Computed values

formula & method & remark & relative energy vs. R-3m ordering [meV/atom] \\
\hline
L10 AuPd & vdW-DF-C09 & doubtful: it includes the strain energy of another functional's geometry & -16.06 \\